rhombohedral calcium cyanamide [No. 166] (element: C, hole: whole) was studied in r2SCAN, with a whole hole, where its position of the first maximum in the first derivative of the full-core-hole C K-edge XAS spectrum equals 287.6 eV, its photon energy of the first C K-edge NEXAFS peak (FCH) equals 288.0 eV, its X-ray absorption cross section at the first maximum of the carbon K edge in the full-core-hole approximation equals 13.312 Mb and its position of the carbon K-edge absorption maximum in the full core-hole (FCH) approximation equals 288.0 eV.